Computed values

Calculations on PtCu$_4$Ni$_2$ (P$\bar{1}$, no. 2) with r2SCAN yield a density of states within about 0.2 eV of the Fermi level of 0.690 states/eV per atom.
With PBEsol, we obtain for Fe$_2$Co$_5$Ni$_3$ (C2/m, no. 12) a density of states within about 0.2 eV of the Fermi level of 0.974 states/eV per atom, a spin polarisation near the Fermi level of -66.89 % and a largest spin moment on one atom of 2.577 μB.
With PBEsol, we obtain for GeTa2Se4 (C2/m) a density of states within about 0.2 eV of the Fermi level of 0.389 states/eV per atom.
With r2SCAN, we obtain for Mo$_4$GeC$_2$As (P$\bar{6}$m2, no. 187) (same cell size and shape as Cr$_4$GeC$_2$As) a density of states within about 0.2 eV of the Fermi level of 0.503 states/eV per atom.